First-principles data

K2PbCrCl6 (potassium lead chromium chloride) (#2) was studied in r2SCAN+U+rVV10, where its computed smallest direct band-gap energy Eg,dir equals 1.34 eV and its computed band gap with SOC equals 1.25 eV.
Cu1 Fe1 La1 O6 Zn1 (#7) was studied in r2SCAN+U, where its average volume per atom equals 11.1 A^3/atom.